Calculated properties

IrRhPt2O8 in Immm, orthorhombic by optB86b-vdW (remark: doubtful: it includes the strain energy of another functional's geometry) => energy relative to the composition-weighted average of RhPtO4 and IrPtO4 in their Cmmm forms -6.377 meV/atom